Simulation summary

[optPBE-vdW] AsS (space group C2/m) (remark: doubtful: it relaxed to a cell whose proportions differ from the given one's by over 8%): electronic density of states near the Fermi level (within about 0.4 eV) = 0.068 states/eV per atom
[hybrid DFT (HSE06)] A15 V3Pd (space group Pm-3n), Nb substituting for V, 1 in 24: electronic density of states near the Fermi level (within about 0.4 eV) = 0.873 states/eV per atom
[hybrid DFT (HSE06)] C11b Cr2Al (space group I4/mmm), Cd substituting for Al, 1 in 9: electronic density of states near the Fermi level (within about 0.4 eV) = 0.466 states/eV per atom
[hybrid DFT (HSE06)] SC16 GaAs (space group Pa-3), Ge substituting for As, 1 in 16: calculated energy gap between occupied and unoccupied states = 0.000 eV
[DFT (LDA)] VNb5 (space group C2/m), (110) face, 9.2 Å slab: work function = 3.38 eV
[DFT (r2SCAN)] Pb4S3Se (space group P-1), neutral Se vacancy (V_Se), 32-atom host supercell: mean outward displacement of first-shell atoms from the defect site = -0.103 angstrom, largest host-atom relaxation distance = 0.135 angstrom
[DFT (r2SCAN)] MgScAu2Si2 (space group P-6m2), (11-20) surface, 4.2 Å film: ⟨d_NN⟩ = 2.590 angstrom, distance between the top and bottom atomic planes of the slab = 2.283 angstrom, minimum distance between any two atoms = 2.496 angstrom
[N12] Sn2CaS5 (space group Pmmn): directional harmonic mean hole mass ⟨1/m_h*⟩⁻¹ = 0.936 m_0